crystal, space group, case, functional, remark, calculated band gap [eV], measured
Mg₂Cd₃Se₂Te₃, Imm2, "(100) facet, d_slab = 6.7 Å", HSE, "doubtful: the cells may differ in a second way, such as a distortion that only some of them made, so their differences needn't come from the stated change", 2.3, -
Cu₄Co₂SiGeO₁₀, Cm, -, HSE, doubtful, 1.2, -
Ta₂NbW₅, I4/mmm, "(100) facet, d_slab = 6.8 Å", HSE12s, -, 0.0, -
tetragonal YOCl, P4/nmm, -, GGA-PBEsol, -, 4.9, -
Y₂CoAl₄Ge₂, -, "thin film exposing the (001) face, ≈10-Å-thick layer, indices in the ordered crystal's lattice basis", LDA+SOC, -, 0.0, -
W₃Te₄, R3̄, "(0001) facet, d_slab = 7.8 Å", HSE12+SOC, -, 0.4, -
ScAgZrS₄, Imma, -, r²SCAN, -, 0.8, -
Mn₂MoWPt₂Ni₂, Fmmm, -, vdW-DF2, doubtful, 0.0, -
SrPuO4, R-3m, "(11-20) surface, 5.8 Å film", r²SCAN, doubtful, 0.0, -
Rb₂SbF₅, Cmcm, -, HISS+SOC, -, 6.7, -
UB₂O₆, C2/c, "2D sheet, 1 ML", r2SCAN+D3(BJ), -, 2.9, -
Mg₂BN₂Br, C2/c, -, HSE, -, 4.6, -
Nb4SnC2S, P-6m2, "(11-20) surface, 8.1 Å film", HSE, -, 0.0, -
K2MgZrSe3S, Pm, -, r²SCAN, -, 1.3, -
Ca5Ir3S12, P-62m, -, HSE, -, 0.0, -
Fr₅Br₂I₃, C2/m, -, r²SCAN, -, 4.0, -
SrSnS₃, R3̄, "(112̄0) facet, d_slab = 6.8 Å", MS0, -, 1.7, -
Sn₄BiTe₅, I4/m, "(110) facet, d_slab = 14.1 Å", HSE, -, 0.0, -
Y₃RhPd₂In₂Sn, Amm2, -, r²SCAN, -, 0.0, -
HfZr₂N, Cmc2₁, "(100) facet, d_slab = 8.0 Å", HSE, -, 0.0, -
La₆AlTe₂, P6̄2m, "(101̄0) facet, d_slab = 22.4 Å", HSE, -, 0.0, -
Cu4Al3, R3m, -, OFR2, -, 0.0, "Cu4Al3 (monoclinic): band gap = 0 eV (metallic, no gap)"
WPt4, I4/m, "(110) surface, 13.2 Å film", HSE, -, 0.0, -
VMoSi, P-62m, -, r²SCAN, -, 0.0, -